First-principles data

Q: What does r2SCAN+rVV10 give for a sheet of VSeTe (+3% uniaxial strain along a shortest lattice vector, other dimensions held)?
A: The electron band mass is 0.78 mₑ.

Q: What does PBE+D3(BJ) give for CsNaF$_{2}$ in R$\bar{3}$m, no. 166?
A: The electron band mass is 0.43 mₑ.

Task: estimate the SCAN result for HfZrSi$_{2}$O$_{8}$ in Pm, no. 6 (on the lattice of HfZrTi2O8).
Answer: electron band mass 1.29 mₑ

Task: estimate the revTPSS result for YLuO3 in P3m1.
Answer: electron band mass 0.44 mₑ

Q: What does revTPSS give for PbSi$_{3}$C$_{4}$ in P3m1, no. 156 (remark: doubtful: the gap is so narrow that the bands may be inverted)?
A: The electron band mass is 0.33 mₑ.

Task: estimate the PBEsol result for GeSi3O8 in Pmmm.
Answer: electron band mass 0.42 mₑ

Q: What does GLLB-SC give for a sheet of BiSb3Te6?
A: The electron band mass is 0.11 mₑ.

Q: What does vdW-DF2 give for Cd5S3Se2 in R3m (at 2 GPa)?
A: The electron band mass is 0.06 mₑ.

Q: What does PBEsol give for In$_{2}$Te$_{5}$ in I4/m, no. 87?
A: The electron band mass is 0.30 mₑ.

Task: estimate the LDA result for SnSi$_{5}$C$_{6}$ in C2, no. 5 (at 10 GPa).
Answer: electron band mass 0.29 mₑ

Task: estimate the LDA result for CsYHgSe$_{3}$ in Cmcm, no. 63 (-1% biaxial strain in the (001) plane).
Answer: electron band mass 0.20 mₑ

Task: estimate the PBEsol result for Cd2SSe in Pm (-1.5% uniaxial strain along [100]).
Answer: electron band mass 0.08 mₑ